Simulation summary

| compound | space group | system | method | mean atomic volume [Å³ per atom] |
|---|---|---|---|---|
| ordered WSi0.5Ge1.5 | Amm2 | - | WC | 15 |
| BaIr2Ni | R-3m | - | hybrid DFT (HSE06) | 23 |
| Pb2CdSnS4 | R3m | - | PET-OMat-S (machine-learned potential) | 25 |
| CdTlAsSe | R3m | - | DFT (PBEsol) | 29 |
| TiMoS3Se | P3m1 | uniaxial strain ε = +1.5% along [11-20] | HSE06+D3(BJ) | 18 |
| Sr2CaAu | P4mm | - | DFT (r2SCAN) | 37 |
| Rb2NbSeBrCl4 | I4mm | - | r2SCAN+D3(BJ)-ATM | 29 |
| NaLi2Ta3O6 | Cm | - | DFT (PBEsol) | 10 |
| LaZn4In | Cmmm | - | PET-OMAD-S (machine-learned potential) | 19 |
| Ca3SeC3 | P-6m2 | -1% biaxial strain parallel to (0001) | DFT (r2SCAN) | 19 |
| LaYAg2Te4 | P21 | - | DFT (r2SCAN) | 32 |
| TaNb2AsP2 | Imm2 | - | DFT (PBEsol) | 16 |